With DFT-r2SCAN, we obtain for the (001) surface plane of OsSiY [P4/nmm] a work function of 2.6 eV. Calculations on the (10-12) surface of TiMoN2 [P63/mmc] with DFT-r2SCAN yield a work function of 4.2 eV. With DFT-r2SCAN, we obtain for the (211) surface plane of A15 Mo3Sn [Pm-3n] a work function of 4.3 eV. Calculations on the (11-20) surface plane of Ba2NiSi [P-6m2] with DFT-r2SCAN yield a work function of 2.3 eV.